DFT results

At the hybrid DFT (HSE06) level, palladium on a lattice site (Pd_C) in C in Fd-3m (charge +1, spin 1/2, about C3v symmetry, nucleus: C with 4 C at 1.49 to 1.56 Å and 1 Pd at 2.51 Å, 1.49 Å from the atom with the most spin, mean of 3 alike) shows a ¹³C Fermi contact term a of -20.5 MHz, a ¹³C anisotropic hyperfine parameter b (A∥ = a + 2b) of 1.00 MHz, a net unpaired spin inside the atomic Voronoi polyhedron of -0.001 electrons, a spin-up minus spin-down s occupation in the atom's PAW sphere of -0.003 electrons and a p-projected spin magnetization within the atom's PAW sphere of -0.012 electrons.

According to DD-PBE0 on HSE06 geometries, a native silicon interstitial (Si_i) in 4H-SiC (4H polytype, charge +1, spin 1/2, about C1 symmetry, nucleus: C with 4 Si at 1.87 to 1.90 Å, 6.64 Å from the atom with the most spin) (remark: this charge is never the stable one; probably depends on the cell's size; sensitive to the k-mesh; rough, as it's sensitive to the k-mesh) has a ¹³C Fermi contact term a of 29.3 MHz and a ¹³C anisotropic hyperfine parameter b (A∥ = a + 2b) of -0.35 MHz.